Computed values

At the HSE06 level, Ge3Pd3RuSi [Pm] shows a calculated electronic band gap of 0.0 eV.